Crystal; Symmetry; System; Theory; Atomic volume [Å3/atom]
monoclinic CsK₂Ag₃C₆; C2/m; -; r²SCAN; 26.4
Zn6SSe2Te3; P3m1; -; r²SCAN; 25.1
rhombohedral CaIn₂SnO₆; R3; biaxially strained by +1.5% in the (101̄0) plane; MACE-MPA-0 (machine-learned potential); 13.7
tetragonal SrAuSn₂Si; I4mm; -; optB86b-vdW; 24.6